Simulation summary

CuZn2AlS4 in I-42m / r²SCAN / largest longitudinal e: 0.17 C/m² / largest longitudinal d: 1.7 pC/N / largest shear d: 3.1 pC/N / size of hydrostatic d: 0.0 pC/N / largest longitudinal g: 23.0 mV m/N / largest thickness coupling k2: 0.3 %
Sr3CrSbO7 in I4mm / r2SCAN+U and HSE06 / largest longitudinal e: 0.75 C/m² / largest longitudinal d: 3.8 pC/N / largest shear d: 5.3 pC/N / size of hydrostatic d: 3.2 pC/N / largest longitudinal g: 33.2 mV m/N / largest thickness coupling k2: 2.3 %
BaSrPdO3 in Imm2 / r²SCAN / largest longitudinal e: 0.27 C/m² / largest longitudinal d: 3.1 pC/N / largest shear d: 9.1 pC/N / size of hydrostatic d: 1.1 pC/N / largest longitudinal g: 18.9 mV m/N / largest thickness coupling k2: 0.3 %
LaMg2VN4 in Pmn21 / r²SCAN / largest longitudinal e: 0.63 C/m² / largest longitudinal d: 7.1 pC/N / largest shear d: 16.6 pC/N / size of hydrostatic d: 1.4 pC/N / largest longitudinal g: 47.8 mV m/N / largest thickness coupling k2: 2.1 %